| compound | symmetry | system | functional | result | lab value |
|---|---|---|---|---|---|
| cubic HfO2 | Fm-3m | - | GGA-PBEsol | mass density 11.05 g/cm3; mean nearest-neighbour distance 2.174 Å; a 5.020 Å; mean distance between the hafnium site and the 8 closest atoms 2.174 Å | density 10.43 g/cm³ (cubic), a = 5.12 Å (fluorite) |
| tetragonal TiPtSiP | #129 | - | GGA-PBEsol | mass density 8.610 g/cm3; mean nearest-neighbour distance 2.574 Å; a 3.649 Å; c 8.747 Å; mean distance between the titanium site and the 12 closest atoms 2.790 Å | - |
| ZrWN2 | R-3m | - | GGA-PBE | mass density 11.34 g/cm3; mean nearest-neighbour distance 2.215 Å; a 3.181 Å; c 15.20 Å; mean distance between the tungsten site and the 6 closest atoms 2.198 Å | - |
| orthorhombic HfZr2NbSe8 | #25 | - | GGA-PBEsol | mass density 6.654 g/cm3; mean nearest-neighbour distance 2.649 Å; a 4.545 Å; unit cell dimension b 4.546 Å; c 13.11 Å; d_avg (Se site to first-shell neighbours) 2.909 Å | - |
| orthorhombic PbGeSTe | #25 | - | GGA-PBEsol | mass density 6.863 g/cm3; mean nearest-neighbour distance 2.807 Å; a 4.153 Å; unit cell dimension b 6.053 Å; c 4.230 Å; mean distance between the germanium site and the 6 closest atoms 2.988 Å | - |
| cubic ZrCl2 (zirconium(II) chloride) | #225 | - | GGA-PBEsol | mass density 4.475 g/cm3; mean nearest-neighbour distance 2.693 Å; a 6.220 Å; mean distance between the chlorine site and the 6 closest atoms 2.832 Å | - |
| orthorhombic YZrPt2 | #38 | - | GGA-PBEsol | mass density 11.91 g/cm3; mean nearest-neighbour distance 2.791 Å; a 4.366 Å; unit cell dimension b 3.520 Å; c 10.35 Å; mean distance between the zirconium site and the 7 closest atoms 2.870 Å | - |
| trigonal In2AlP3 | #156 | - | GGA-PBEsol | mass density 4.090 g/cm3; mean nearest-neighbour distance 2.449 Å; a 4.059 Å; c 9.949 Å; mean distance between the phosphorus site and the 4 closest atoms 2.487 Å | - |
| TiMoAl4 | F222 | - | GGA-PBE | mass density 4.352 g/cm3; mean nearest-neighbour distance 2.693 Å; a 5.029 Å; unit cell dimension b 8.366 Å; c 9.131 Å; mean distance between the molybdenum site and the 10 closest atoms 2.784 Å | - |
| BaTl2 | P6/mmm | - | r²SCAN | mass density 8.629 g/cm3; mean nearest-neighbour distance 3.295 Å; a 5.317 Å; c 4.293 Å; mean distance between the thallium site and the 3 closest atoms 3.070 Å | - |
| cubic MgIn2N2F2 | #216 | - | r²SCAN | mass density 5.231 g/cm3; mean nearest-neighbour distance 2.077 Å; a 9.332 Å; mean distance between the indium site and the 3 closest atoms 2.186 Å | - |
| InAlSe3 | Cm | - | PBE+D3(BJ) | mass density 5.254 g/cm3; mean nearest-neighbour distance 2.531 Å; a 6.632 Å; unit cell dimension b 3.836 Å; c 9.410 Å; conventional-cell β 90.19 degrees | - |
| tetragonal Nb4TiN5 | #139 | - | GGA-PBE | mass density 7.677 g/cm3; mean nearest-neighbour distance 2.157 Å; a 3.095 Å; c 22.10 Å; mean distance between the titanium site and the 6 closest atoms 2.147 Å | - |
| cubic Pt3Al | #221 | (001) in-plane biaxial strain of +0.8% | r²SCAN | mass density 17.13 g/cm3; mean nearest-neighbour distance 2.751 Å; min. Al–1NN distance 2.751 Å; longest Al bond length in the first coordination shell 2.773 Å; lattice strain Δd/d0 of the (001) planes -0.860 % | unstrained Pt3Al (phase not stated): density 17.453 g/cm³ (X-ray) |
| rhombohedral GeBi2SeTe3 | #160 | - | rev-vdW-DF2 | mass density 7.231 g/cm3; mean nearest-neighbour distance 3.004 Å; a 4.290 Å; c 41.16 Å; mean distance between the bismuth site and the 6 closest atoms 3.083 Å | - |
| monoclinic HfSnS2Se2 | #6 | - | PBE+D3(BJ) | mass density 6.011 g/cm3; mean nearest-neighbour distance 2.580 Å; a 5.971 Å; unit cell dimension b 3.681 Å; c 6.528 Å; conventional-cell β 91.17 degrees | - |